Calculated properties

- Mo₂S₃Se [C2/m], -0.8% biaxial strain in the (100) plane: PBE+D3(BJ) reciprocal of the direction-averaged inverse hole effective mass 0.847 m_0, strain-induced change in total energy 2.082 meV atom⁻¹, average in-plane stress (tensile positive) -2.175 GPa
- GeTi₃O₈ [Immm]: WC reciprocal of the direction-averaged inverse hole effective mass 1.997 m_0
- ScGaMgO₄ (scandium gallium magnesium oxide) [R3m]: WC reciprocal of the direction-averaged inverse hole effective mass 1.445 m_0
- MgZnO₂ (magnesium zinc oxide) [P-6m2], -0.75% biaxial strain in the (10-10) plane: r2SCAN+D3(BJ) reciprocal of the direction-averaged inverse hole effective mass 1.014 m_0, strain-induced change in total energy 0.851 meV atom⁻¹, average in-plane stress (tensile positive) -1.393 GPa